LAK on r2SCAN geometries gives an O atom (bonded to 1 In and 3 Zn; 3.69 Å from the defect) at interstitial H (charge -1; as a hydroxyl; nearest metals Zn at 2.2 Å, Zn at 2.4 Å, Zn at 2.5 Å, Zn at 2.5 Å and Zn at 2.6 Å) in amorphous indium zinc oxide with an atomic In:Zn ratio of 1:3 (remark: such values missed their lab check; a learned potential made the glass; it may ionize in a larger cell; metals trap two of the electrons, and in HSE06 such forms are almost never as stable as charge +1) a C_Q(¹⁷O) of -0.90 MHz.
DFT-r2SCAN predicts that an O atom (bonded to 1 In and 3 Zn; 3.16 Å from the defect) at an O vacancy (charge +2; the missing O was bonded to 4 Zn; nearest metals Zn at 2.2 Å, Zn at 2.2 Å, Zn at 2.3 Å, Zn at 2.6 Å and In at 2.9 Å) in amorphous indium zinc oxide with an atomic In:Zn ratio of 1:5 (remark: such values missed their lab check; a learned potential made the glass) has a C_Q(¹⁷O) of 2.67 MHz and an EFG tensor asymmetry of 0.15.
LAK on r2SCAN geometries predicts that an O atom (bonded to 3 In; 3.59 Å from the defect) at interstitial H (charge +1; as a hydroxyl; nearest metals Zn at 2.5 Å, Zn at 2.5 Å, In at 2.7 Å, In at 2.7 Å and In at 2.8 Å) in amorphous In-Zn oxide (In:Zn = 5:1) (remark: such values missed their lab check; a learned potential made the glass) has a C_Q(¹⁷O) of 4.77 MHz.
HSE06 on r2SCAN geometries gives an O atom (bonded to 2 Ga and 1 Zn; 3.09 Å from the defect) at interstitial H (charge -1; as a hydroxyl; nearest metals Ga at 2.5 Å, Ga at 2.5 Å, Ga at 2.8 Å, In at 2.8 Å and In at 3.0 Å) in amorphous In-Ga-Zn-O (In:Ga:Zn = 1:2:1) (remark: such values missed their lab check; a learned potential made the glass; it may ionize in a larger cell; metals trap two of the electrons, and in HSE06 such forms are almost never as stable as charge +1; includes a lasting rearrangement of the glass; the sign means little, as η is near 1) a C_Q(¹⁷O) of -4.62 MHz.
HSE06 on r2SCAN geometries predicts that an O atom (bonded to 2 In and 2 Zn; 3.91 Å from the defect) at an O vacancy with one H 2.9 Å away (charge -1; as H on metal; the missing O was bonded to 2 In, 1 Ga and 1 Zn; the metals nearest to the vacant site are In at 1.4 Å, Ga at 1.7 Å, In at 2.5 Å, Zn at 2.5 Å and In at 3.6 Å) in amorphous In-Ga-Zn oxide (In:Ga:Zn = 3:1:1) (remark: such values missed their lab check; a learned potential made the glass; metals trap two of the electrons, and in HSE06 such forms are almost never as stable as charge +1) has a C_Q(¹⁷O) of 1.24 MHz.
LAK on r2SCAN geometries predicts that an O atom (of a hydroxyl; neighbours Ga at 2.00 Å (which has 5 O), In at 2.38 Å (6 O); H at 0.966 Å; 0.97 Å from the defect) at interstitial H (charge -1; as a hydroxyl; nearest metals Ga at 2.4 Å, Ga at 2.7 Å, Ga at 2.7 Å, In at 2.7 Å and In at 2.8 Å) in amorphous In-Ga-Zn-O (In:Ga:Zn = 1:3:2) (remark: such values missed their lab check; a learned potential made the glass; metals trap two of the electrons, and in HSE06 such forms are almost never as stable as charge +1) has a C_Q(¹⁷O) of -7.25 MHz and an EFG tensor asymmetry of 0.25.
LAK on r2SCAN geometries predicts that an O atom (bonded to 3 In, 1 Ga and 1 Zn; 3.91 Å from the defect) at interstitial H (charge +1; as a hydroxyl; nearest metals Zn at 2.3 Å, Ga at 2.4 Å, In at 2.6 Å, Ga at 3.0 Å and In at 3.0 Å) in amorphous In-Ga-Zn-O (In:Ga:Zn = 3:2:1) (remark: such values missed their lab check; a learned potential made the glass) has a C_Q(¹⁷O) of -2.72 MHz.
DFT-r2SCAN predicts that an O atom (bonded to 3 Ga at 1.84 to 2.04 Å) (the higher in coupling of 2 such) in amorphous Ga2O3 (pristine structure from quench run 7) (remark: such values missed their lab check; a learned potential made the glass) has a C_Q(¹⁷O) of 6.83 MHz and an EFG tensor asymmetry of 0.28.
HSE06 on r2SCAN geometries gives an O atom (bonded to 2 Ga and 2 Zn; to 2 Ga and 1 Zn without the defect; 3.17 Å from the defect) at an O vacancy with one H 3.9 Å away (charge +1; as H on metal; the missing O was bonded to 3 Ga; the metals nearest to the vacant site are Ga at 1.8 Å, Ga at 2.1 Å, Ga at 2.4 Å, Ga at 2.9 Å and Ga at 3.2 Å) in amorphous gallium zinc oxide with an atomic Ga:Zn ratio of 5:1 (remark: such values missed their lab check; a learned potential made the glass) a C_Q(¹⁷O) of 3.82 MHz.
HSE06 on r2SCAN geometries gives an O atom (bonded to 1 In, 1 Ga and 1 Zn; to 1 In, 1 Ga and 2 Zn without the defect; 1.76 Å from the defect) at interstitial H (charge -1; as a hydroxyl; nearest metals Zn at 2.3 Å, Zn at 2.4 Å, Zn at 2.5 Å, In at 2.9 Å and Zn at 2.9 Å) in amorphous In-Ga-Zn-O (In:Ga:Zn = 5:1:6) (remark: such values missed their lab check; a learned potential made the glass; it may ionize in a larger cell; metals trap two of the electrons, and in HSE06 such forms are almost never as stable as charge +1; includes a lasting rearrangement of the glass) a C_Q(¹⁷O) of 5.06 MHz.
HSE06 on r2SCAN geometries predicts that an O atom (bonded to 2 In and 2 Ga at 1.87 to 2.44 Å) in amorphous In-Ga-Zn oxide (In:Ga:Zn = 1:4:1) (defect-free, quenched sample 6) (remark: such values missed their lab check; a learned potential made the glass) has a C_Q(¹⁷O) of 3.15 MHz.
DFT-r2SCAN predicts that an O atom (bonded to 4 In; to 3 In and 1 Ga without the defect; 3.07 Å from the defect) at an O vacancy with one H 2.3 Å away (charge -1; as H on metal; the missing O was bonded to 4 In; the metals nearest to the vacant site are Ga at 1.6 Å, In at 2.2 Å, In at 2.3 Å, In at 2.6 Å and In at 3.7 Å) in amorphous In-Ga oxide (In:Ga = 3:1) (remark: such values missed their lab check; a learned potential made the glass; it may ionize in a larger cell; metals trap two of the electrons, and in HSE06 such forms are almost never as stable as charge +1; the sign means little, as η is near 1) has a C_Q(¹⁷O) of -2.93 MHz and an EFG tensor asymmetry of 0.99.
DFT-r2SCAN gives an O atom (bonded to 3 In; 2.95 Å from the defect) at interstitial H (charge -1; as H on metal; nearest metals Zn at 1.6 Å, In at 1.9 Å, Zn at 2.5 Å, Ga at 3.5 Å and Ga at 3.5 Å) in amorphous InGaZnO4 (remark: such values missed their lab check; a learned potential made the glass; usually not the lowest form at this charge) a C_Q(¹⁷O) of 5.59 MHz and an EFG tensor asymmetry of 0.16.
LAK on r2SCAN geometries gives an O atom (neighbours Ga at 1.97 Å (which has 4 O), Zn at 1.98 Å (3 O), Zn at 1.99 Å (4 O), Zn at 2.09 Å (3 O); 2.62 Å from the defect) at an O vacancy holding one H (charge +1; as H on metal; the missing O was bonded to 1 Ga and 3 Zn; nearest metals Ga at 1.8 Å, Zn at 2.0 Å, Zn at 2.5 Å, Zn at 2.7 Å and Ga at 3.2 Å) in amorphous gallium zinc oxide with an atomic Ga:Zn ratio of 1:5 (remark: such values missed their lab check; a learned potential made the glass) a C_Q(¹⁷O) of 3.07 MHz and an EFG tensor asymmetry of 0.55.
HSE06 on r2SCAN geometries predicts that an O atom (bonded to 3 In; to 4 In without the defect; 3.20 Å from the defect) at an O vacancy holding two H (charge +2; as one H on metal and a hydroxyl; the missing O was bonded to 3 In; nearest metals In at 2.1 Å, In at 2.1 Å, In at 2.2 Å, In at 3.0 Å and In at 3.5 Å) in amorphous In-Ga-Zn-O (In:Ga:Zn = 4:1:1) (remark: such values missed their lab check; a learned potential made the glass; the structure isn't a minimum in HSE06) has a C_Q(¹⁷O) of 4.04 MHz.
DFT-r2SCAN predicts that an O atom (bonded to 4 In at 2.07 to 2.27 Å) in amorphous In-Ga-Zn-O (In:Ga:Zn = 10:1:1) (pristine structure from quench run 7) (remark: such values missed their lab check; a learned potential made the glass) has a C_Q(¹⁷O) of 2.18 MHz and an EFG tensor asymmetry of 0.50.
LAK on r2SCAN geometries gives an O atom (neighbours Ga at 1.88 Å (which has 5 O), In at 2.11 Å (6 O), In at 2.11 Å (6 O); 3.14 Å from the defect) at interstitial H (charge -1; as H on metal; nearest metals In at 1.8 Å, Ga at 2.5 Å, Ga at 2.8 Å, Ga at 2.9 Å and Ga at 3.0 Å) in amorphous indium gallium oxide with an atomic In:Ga ratio of 2:1 (remark: such values missed their lab check; a learned potential made the glass; usually not the lowest form at this charge; includes a lasting rearrangement of the glass) a C_Q(¹⁷O) of 5.09 MHz and an EFG tensor asymmetry of 0.21.
DFT-r2SCAN gives an O atom (bonded to 4 In; 3.92 Å from the defect) at an O vacancy (charge +2; the missing O was bonded to 2 In and 1 Zn; nearest metals Zn at 2.1 Å, In at 2.4 Å, In at 2.8 Å, Zn at 3.1 Å and Zn at 3.1 Å) in amorphous In-Ga-Zn oxide (In:Ga:Zn = 2:1:3) (remark: such values missed their lab check; a learned potential made the glass; includes a lasting rearrangement of the glass) a C_Q(¹⁷O) of -1.49 MHz and an EFG tensor asymmetry of 0.26.
DFT-r2SCAN predicts that an O atom (bonded to 4 Zn; 2.64 Å from the defect) at an O vacancy with one H 2.6 Å away (charge -1; as H on metal; the missing O was bonded to 4 Zn; the metals nearest to the vacant site are Zn at 1.5 Å, Zn at 1.6 Å, Zn at 1.8 Å, Zn at 2.1 Å and Zn at 3.5 Å) in amorphous gallium zinc oxide with an atomic Ga:Zn ratio of 1:2 (remark: such values missed their lab check; a learned potential made the glass; metals trap two of the electrons, and in HSE06 such forms are almost never as stable as charge +1) has a C_Q(¹⁷O) of -3.44 MHz and an EFG tensor asymmetry of 0.48.
HSE06 on r2SCAN geometries predicts that an O atom (bonded to 2 In and 2 Zn; 3.80 Å from the defect) at interstitial H (charge -1; as a hydroxyl; nearest metals Zn at 2.2 Å, Zn at 2.4 Å, Zn at 2.5 Å, In at 2.7 Å and In at 2.7 Å) in amorphous indium zinc oxide with an atomic In:Zn ratio of 1:2 (remark: such values missed their lab check; a learned potential made the glass; metals trap two of the electrons, and in HSE06 such forms are almost never as stable as charge +1; includes a lasting rearrangement of the glass) has a C_Q(¹⁷O) of 1.48 MHz.
HSE06 on r2SCAN geometries gives an O atom (bonded to 1 In and 2 Ga; 3.12 Å from the defect) at an O vacancy (charge 0; the missing O was bonded to 2 In and 2 Ga; nearest metals In at 2.0 Å, Ga at 2.0 Å, Ga at 2.4 Å, In at 2.9 Å and In at 3.4 Å) in amorphous indium gallium oxide with an atomic In:Ga ratio of 1:1 (remark: such values missed their lab check; a learned potential made the glass) a C_Q(¹⁷O) of 6.23 MHz.
DFT-r2SCAN gives an O atom (bonded to 2 In, 1 Ga and 1 Zn; 2.82 Å from the defect) at an O vacancy with one H 2.4 Å away (charge -1; as H on metal; the missing O was bonded to 2 In, 1 Ga and 1 Zn; the metals nearest to the vacant site are In at 1.7 Å, Ga at 1.9 Å, Zn at 2.3 Å, In at 2.6 Å and Zn at 3.4 Å) in amorphous In-Ga-Zn-O (In:Ga:Zn = 1:3:6) (remark: such values missed their lab check; a learned potential made the glass; it may ionize in a larger cell; metals trap two of the electrons, and in HSE06 such forms are almost never as stable as charge +1) a C_Q(¹⁷O) of -2.06 MHz and an EFG tensor asymmetry of 0.83.
DFT-r2SCAN gives an O atom (bonded to 1 In and 3 Zn; to 2 In and 2 Zn without the defect; 2.82 Å from the defect) at an O vacancy (charge 0; the missing O was bonded to 1 In and 2 Zn; nearest metals Zn at 1.7 Å, In at 1.8 Å, Zn at 2.4 Å, In at 3.5 Å and In at 3.5 Å) in amorphous indium zinc oxide with an atomic In:Zn ratio of 2:1 (remark: such values missed their lab check; a learned potential made the glass; includes a lasting rearrangement of the glass) a C_Q(¹⁷O) of 3.40 MHz and an EFG tensor asymmetry of 0.87.
LAK on r2SCAN geometries gives an O atom (bonded to 1 In, 1 Ga and 1 Zn; to 1 In, 1 Ga and 2 Zn without the defect; 3.16 Å from the defect) at interstitial H (charge -1; as H on metal; nearest metals Zn at 1.7 Å, Zn at 1.8 Å, Zn at 2.8 Å, Zn at 3.0 Å and In at 3.0 Å) in amorphous In-Ga-Zn oxide (In:Ga:Zn = 1:1:2) (remark: such values missed their lab check; a learned potential made the glass; usually not the lowest form at this charge) a C_Q(¹⁷O) of 3.28 MHz.
DFT-r2SCAN gives an O atom (bonded to 3 Ga at 1.90 to 2.00 Å) in amorphous indium gallium oxide with an atomic In:Ga ratio of 1:5 (pristine structure from quench run 4) (remark: such values missed their lab check; a learned potential made the glass) a C_Q(¹⁷O) of 3.53 MHz and an EFG tensor asymmetry of 0.04.
LAK on r2SCAN geometries predicts that an O atom (bonded to 2 Ga and 2 Zn; 2.37 Å from the defect) at interstitial H (charge -1; as H on metal; nearest metals Zn at 1.6 Å, Ga at 1.8 Å, In at 2.8 Å, In at 3.1 Å and In at 3.3 Å) in amorphous In-Ga-Zn-O (In:Ga:Zn = 2:1:2) (remark: such values missed their lab check; a learned potential made the glass; usually not the lowest form at this charge; the sign means little, as η is near 1) has a C_Q(¹⁷O) of -3.08 MHz.
LAK on r2SCAN geometries gives an O atom (bonded to 3 Ga; to 3 Ga and 1 Zn without the defect; 2.38 Å from the defect) at an O vacancy holding one H (charge +1; as H on metal; the missing O was bonded to 3 In and 1 Ga; nearest metals In at 2.3 Å, In at 2.4 Å, Ga at 2.4 Å, In at 2.5 Å and Ga at 2.8 Å) in amorphous In-Ga-Zn-O (In:Ga:Zn = 2:3:1) (remark: such values missed their lab check; a learned potential made the glass) a C_Q(¹⁷O) of 5.47 MHz.
HSE06 on r2SCAN geometries predicts that an O atom (bonded to 1 In and 2 Ga at 1.81 to 2.11 Å) in amorphous In-Ga oxide (In:Ga = 1:2) (defect-free, quenched sample 6) (remark: such values missed their lab check; a learned potential made the glass) has a C_Q(¹⁷O) of 5.78 MHz.
DFT-r2SCAN predicts that an O atom (bonded to 1 Ga and 2 Zn at 1.81 to 1.90 Å) in amorphous Ga-Zn oxide (Ga:Zn = 1:1) (defect-free, quenched sample 7) (remark: such values missed their lab check; a learned potential made the glass) has a C_Q(¹⁷O) of 4.43 MHz and an EFG tensor asymmetry of 0.72.
HSE06 on r2SCAN geometries predicts that an O atom (bonded to 2 Ga and 1 Zn; 3.33 Å from the defect) at interstitial H (charge -1; as H on metal; nearest metals Ga at 1.6 Å, Zn at 1.8 Å, Ga at 3.0 Å, Ga at 3.1 Å and Ga at 3.2 Å) in amorphous gallium zinc oxide with an atomic Ga:Zn ratio of 2:1 (remark: such values missed their lab check; a learned potential made the glass; usually not the lowest form at this charge; includes a lasting rearrangement of the glass; the sign means little, as η is near 1) has a C_Q(¹⁷O) of 3.07 MHz.
LAK on r2SCAN geometries predicts that an O atom (bonded to 1 In and 2 Ga; 2.72 Å from the defect) at an O vacancy with one H 3.4 Å away (charge -1; as H on metal; the missing O was bonded to 3 In and 1 Zn; the metals nearest to the vacant site are Ga at 1.6 Å, In at 1.7 Å, In at 2.4 Å, Zn at 3.0 Å and In at 3.6 Å) in amorphous In-Ga-Zn-O (In:Ga:Zn = 2:1:1) (remark: such values missed their lab check; a learned potential made the glass; metals trap two of the electrons, and in HSE06 such forms are almost never as stable as charge +1) has a C_Q(¹⁷O) of 4.38 MHz.